Calculated properties

MgHfNiZn intermetallic (F-43m, cubic), (110) slab, 6.7 Å thick film / DFT-LDA (remark: doubtful: it includes the strain energy of another functional's geometry) / surface energy per unit area 1.7 J m⁻²
ordered Hf1.5Zr0.5Rh (P4/mmm, tetragonal), (110) slab, 9.2 Å thick film / DFT (PBEsol) / surface energy per unit area 1.8 J m⁻²
La4Te3S (R-3m), (11-20) surface, 4.4 Å film / PET-OMat-S (machine-learned potential) / surface energy per unit area 0.7 J m⁻²
TaNi5 intermetallic (C2/m, monoclinic), (100) slab, 7.6 Å thick film / PET-OMat-S (machine-learned potential) / surface energy per unit area 2.4 J m⁻²
Ag8Cu (P-31m), (0001) surface, 6.9 Å film / HSE03 (remark: doubtful: it includes the strain energy of another functional's geometry) / surface energy per unit area 0.8 J m⁻²
palladium aluminum silicide (PdAl4Si) (R-3m, rhombohedral), (11-20) slab, 6.3 Å thick film / PET-OMat-S (machine-learned potential) / surface energy per unit area 1.0 J m⁻²
NbRh3 (Pm-3m), (111) surface, 11.1 Å film / HSE06 hybrid DFT (remark: doubtful: it includes the strain energy of another functional's geometry) / surface energy per unit area 2.7 J m⁻²
Sr4O3F2 (C2/m, monoclinic), (001) slab, 15.3 Å thick film / DFT (PBEsol) / surface energy per unit area 0.3 J m⁻²
CoPt3 intermetallic (R-3m, rhombohedral), (11-20) slab, 4.1 Å thick film / MEAM (force field) / surface energy per unit area 2.1 J m⁻²
WPd4Au intermetallic (Pmmm, orthorhombic), (110) slab, 9.1 Å thick film / MS-PBEl (remark: doubtful: it includes the strain energy of another functional's geometry) / surface energy per unit area 1.6 J m⁻²
Pt3In8Ga (Pm-3m), (111) surface, 7.4 Å film / HSE06 hybrid DFT (remark: doubtful: it includes the strain energy of another functional's geometry) / surface energy per unit area 0.7 J m⁻²
AgCu2Al4 intermetallic (I4mm, tetragonal), (100) slab, 6.9 Å thick film / DFT (PBEsol) (remark: doubtful: the cell's symmetry or starting geometry may have kept it from a lower structure) / surface energy per unit area 1.3 J m⁻²
TiNiCu2 intermetallic (P4/nmm, tetragonal), (101) slab, 8.8 Å thick film / TM (remark: doubtful: it includes the strain energy of another functional's geometry) / surface energy per unit area 2.7 J m⁻²
scandium iron silicide (ScFeSi) (P4/nmm, tetragonal), (100) slab, 5.8 Å thick film / DFT (PBEsol) / surface energy per unit area 2.2 J m⁻²
barium silver vanadium telluride (BaAgVTe3) (P2_1/m, monoclinic), (001) slab, 9.5 Å thick film / MS1 (remark: doubtful: it includes the strain energy of another functional's geometry) / surface energy per unit area 0.3 J m⁻²
scandium indium nitride (Sc2InN3) (C2/c, monoclinic), (010) slab, 14.4 Å thick film / CHGNet 0.3.0 (machine-learned potential) / surface energy per unit area 0.9 J m⁻²
Ni2B (Pnma), (001) surface, 12.5 Å film / HSE12 (remark: doubtful: it includes the strain energy of another functional's geometry) / surface energy per unit area 2.2 J m⁻²
ordered Mg2In2.5Ga0.5 (P-1, triclinic), (100) slab, 10.2 Å thick film / PET-OMat-S (machine-learned potential) / surface energy per unit area 0.5 J m⁻²
TaAl intermetallic (I4_1/amd, tetragonal), (001) slab, 10.7 Å thick film / DFT (PBEsol) / surface energy per unit area 2.0 J m⁻²
SrH4N2 (I4_1/amd, tetragonal), (001) slab, 5.5 Å thick film / DFT (PBEsol) / surface energy per unit area 0.4 J m⁻²
CaPdBi intermetallic (F-43m, cubic), (110) slab, 11.8 Å thick film / vdW-DF-cx (remark: doubtful: it includes the strain energy of another functional's geometry) / surface energy per unit area 0.9 J m⁻²
ordered Rb0.5K2.5As (P3m1, trigonal), (11-20) slab, 11.5 Å thick film / PET-OMAD-S (machine-learned potential) / surface energy per unit area 0.2 J m⁻²
Mg2Rh intermetallic (Cmcm, orthorhombic), (001) slab, 13.4 Å thick film / HISS (remark: doubtful: it includes the strain energy of another functional's geometry) / surface energy per unit area 0.8 J m⁻²
HfNb2CN2 (I4mm, tetragonal), (110) slab, 4.4 Å thick film / HSE06 hybrid DFT (remark: doubtful: it includes the strain energy of another functional's geometry) / surface energy per unit area 1.5 J m⁻²
lanthanum silver silicide (La2AgSi3) (P-6m2, hexagonal), (11-20) slab, 4.2 Å thick film / HSE06 hybrid DFT (remark: doubtful: it includes the strain energy of another functional's geometry) / surface energy per unit area 1.0 J m⁻²
CrB-type HfAl, (110) slab, 6.2 Å thick film / r2SCAN meta-GGA / surface energy per unit area 2.3 J m⁻²
YHfPt4Ga2 intermetallic (P-6m2, hexagonal), (11-20) slab, 6.4 Å thick film / PET-OMat-S (machine-learned potential) / surface energy per unit area 1.3 J m⁻²
CaMgCu intermetallic (Pbcm, orthorhombic), (100) slab, 11.4 Å thick film / DFT (PBEsol) / surface energy per unit area 0.7 J m⁻²
SrCa2Au intermetallic (Pnma, orthorhombic), (010) slab, 9.9 Å thick film / DFT (PBEsol) / surface energy per unit area 0.5 J m⁻²
calcium titanium nitride (CaTi2N3) (Immm, orthorhombic), (010) slab, 4.1 Å thick film / PET-OMat-S (machine-learned potential) / surface energy per unit area 1.2 J m⁻²
Nb2VW (Fm-3m), (110) surface, 6.7 Å film / PET-OMat-S (machine-learned potential) / surface energy per unit area 2.3 J m⁻²
AlSb (aluminium antimonide) (Cm, monoclinic), (010) slab, 4.8 Å thick film / HSE06 hybrid DFT (remark: doubtful: it includes the strain energy of another functional's geometry) / surface energy per unit area 0.4 J m⁻²